When the reaction O-H* + HfI4 → O-HfI3* + HI at a full inhibitor layer of aniline (bound by aniline + OH* → C6H6N* + H2O; 4.2 per nm²), less one molecule per cell, on OH-terminated amorphous HfO2 (6.7 OH nm⁻²) (1.19 nm² supercell, gas pressure 10 Pa) is calculated with transition-state theory on ωB97M-V//r²SCAN+rVV10 (remark: not checked against measurements; one patch of a glass that a learned potential made; with estimated vibrations), the log10 of the net rate per site in s⁻¹ at 150 °C, ignoring competing reactions is 1.1, the log10 of the net rate per site in s⁻¹ at 250 °C, ignoring competing reactions is 0.5 and the log10 of the net rate per site in s⁻¹ at 350 °C, ignoring competing reactions is 0.1. We ran transition-state theory on r²SCAN+rVV10 on the reaction Hf(NO3)4 → HfN4O12* (with its ring open) at a full inhibitor layer of butanethiol (bound by BuSH → C4H9S* + ½ H2; 5.7 per nm²), less one molecule per cell, on bare Ru(0001) (1.57 nm² cell, gas at 10 Pa) (remark: not checked against measurements; from a constrained structure, not a true saddle; the adsorbed precursor is ionized, so this holds only at about one per cell; the inhibitors move aside, over an unknown barrier; the top may be a constrained point on the way into the layer; with estimated vibrations) and found that its log10 of the net rate per site in s⁻¹ at 150 °C, ignoring competing reactions is 4.1, its log10 of the net rate per site in s⁻¹ at 250 °C, ignoring competing reactions is 4.0 and its log10 of the net rate per site in s⁻¹ at 350 °C, ignoring competing reactions is 3.9. When the reaction N-H* + GeH4 → N-GeH3* + H2 on a-Si3N4 with 4.3 NH2/nm² and 4.3 NH/nm² (1.16 nm² supercell, gas pressure 10 Pa) is calculated with transition-state theory on rev-vdW-DF2//r²SCAN+rVV10 (remark: this method missed its lab check on sticking probabilities; its edge-sharing tetrahedra may be unusually reactive; one patch of a glass that a learned potential made; the slab has a lower form), the log10 of the net rate per site in s⁻¹ at 150 °C, ignoring competing reactions is -17.6, the log10 of the net rate per site in s⁻¹ at 250 °C, ignoring competing reactions is -14.1, the log10 of the net rate per site in s⁻¹ at 350 °C, ignoring competing reactions is -11.7 and the log10 of the net rate per site in s⁻¹ at 450 °C, ignoring competing reactions is -9.9. We ran transition-state theory on optB88-vdW//r²SCAN+rVV10 on the reaction PCl3 → PCl2* + Cl* on Si(100)-(2×1), with one H on each dimer atom (1.18 nm² cell, gas at 10 Pa) (remark: r2SCAN+rVV10 missed its lab check on sticking probabilities; with estimated vibrations) and found that its log10 of the net rate per site in s⁻¹ at 150 °C, ignoring competing reactions is -14.0, its log10 of the net rate per site in s⁻¹ at 250 °C, ignoring competing reactions is -11.4, its log10 of the net rate per site in s⁻¹ at 350 °C, ignoring competing reactions is -9.5 and its log10 of the net rate per site in s⁻¹ at 450 °C, ignoring competing reactions is -8.2. We ran transition-state theory on optB88-vdW//r²SCAN+rVV10 on the reaction O-H* + MoCl5 → O-MoCl4* + HCl at a full inhibitor layer of bis(dimethylamino)dimethylsilane (bound by SiMe2(NMe2)2 + H* → SiC4H12N* + C2H7N; 1.4 per nm²), less one molecule per cell, on Cu2O(100) with 5.6 bridging OH per nm² (a model of copper's native oxide) (1.43 nm² cell, gas at 10 Pa) (remark: not checked against measurements; with estimated vibrations) and found that its log10 of the net rate per site in s⁻¹ at 250 °C, ignoring competing reactions is 4.1, its log10 of the net rate per site in s⁻¹ at 400 °C, ignoring competing reactions is 4.1 and its log10 of the net rate per site in s⁻¹ at 550 °C, ignoring competing reactions is 4.0. We ran transition-state theory on ωB97M-V//r²SCAN+rVV10 on the reaction Mo(CO)6 → Mo(CO)5* + CO at a full inhibitor layer of trimethoxy(phenyl)silane (bound by SiPh(OMe)3 + H* → SiC8H11O2* + CH4O; 2.1 per nm²), less one molecule per cell, on amorphous SiO2 with 4.1 OH per nm² (1.45 nm² cell, gas at 10 Pa) (remark: not checked against measurements; one patch of a glass that a learned potential made; the reference layer relaxed to a lower form; the slab has a lower form; with estimated vibrations) and found that its log10 of the net rate per site in s⁻¹ at 150 °C, ignoring competing reactions is -6.9, its log10 of the net rate per site in s⁻¹ at 250 °C, ignoring competing reactions is -5.6 and its log10 of the net rate per site in s⁻¹ at 350 °C, ignoring competing reactions is -4.8. We ran transition-state theory on HSE06-D3(BJ)//r²SCAN+rVV10 on the reaction Ru(CO)3(tmm·H)* + H2 → Ru(CO)2(tmm·H)(H2)* + CO on amorphous TiO2 with 4.1 OH per nm², carrying the product of O-H* + Ru(tmm)(CO)3 → O-Ru(CO)3(tmm·H)* (1.46 nm² cell, gas at 10 Pa) (remark: not checked against measurements; a lower path may exist; one patch of a glass that a learned potential made; with estimated vibrations) and found that its log10 of the net rate per site in s⁻¹ at 150 °C, ignoring competing reactions is -13.4, its log10 of the net rate per site in s⁻¹ at 250 °C, ignoring competing reactions is -10.2, its log10 of the net rate per site in s⁻¹ at 350 °C, ignoring competing reactions is -8.0 and its log10 of the net rate per site in s⁻¹ at 450 °C, ignoring competing reactions is -6.4. We ran transition-state theory on rev-vdW-DF2//r²SCAN+rVV10 on the reaction C3H9OSi* + H2 → C3H10OSi + H* at a full inhibitor layer of (dimethylamino)trimethylsilane (bound by SiMe3(NMe2) + H* → SiC3H9* + C2H7N; 3.0 per nm²) on hydroxylated m-ZrO2(-111) with 4.5 × 10¹⁴ bridging OH/cm² (1.33 nm² supercell, gas pressure 10 Pa) (remark: r2SCAN+rVV10 missed its lab check on layers' densities and losses; a higher saddle may lie on the way; a lower path may exist) and found that its log10 of the net rate per site in s⁻¹ at 150 °C, ignoring competing reactions is -14.9, its log10 of the net rate per site in s⁻¹ at 250 °C, ignoring competing reactions is -10.4, its log10 of the net rate per site in s⁻¹ at 350 °C, ignoring competing reactions is -7.5 and its log10 of the net rate per site in s⁻¹ at 450 °C, ignoring competing reactions is -5.6.